Computed values

With HSE06 on r2SCAN geometries, we obtain for an H atom (neighbours Zn at 1.60 Å (which has 3 O); nearest O at 2.89 and 2.90 Å) at an O vacancy with one H 2.8 Å away (charge -1; as H on metal; the missing O was bonded to 2 Ga and 2 Zn; the metals nearest to the vacant site are Ga at 1.5 Å, Ga at 1.6 Å, Zn at 2.5 Å, Zn at 2.8 Å and Ga at 3.6 Å) in low-density a-InGaZnO4 (ρ = 5.24 g/cm³) (remark: such values missed their lab check, which had only other elements; a learned potential made the glass; metals trap two of the electrons, and in HSE06 such forms are almost never as stable as charge +1) a nuclear quadrupole coupling constant C_Q of ²H of 0.062 MHz and a η (EFG) of 0.05. Calculations on an H atom (of a hydroxyl; nearest O at 1.022 and 1.49 Å; its O has In at 2.18 Å (which has 6 O), In at 2.20 Å (6 O), In at 2.24 Å (6 O)) at interstitial H (charge +1; as a hydroxyl; nearest metals In at 2.4 Å, In at 2.4 Å, In at 2.8 Å, In at 2.9 Å and In at 2.9 Å) in amorphous In-Ga oxide (In:Ga = 3:1) with LAK on r2SCAN geometries (remark: such values missed their lab check, which had only other elements; a learned potential made the glass) yield a nuclear quadrupole coupling constant C_Q of ²H of 0.138 MHz and a η (EFG) of 0.18.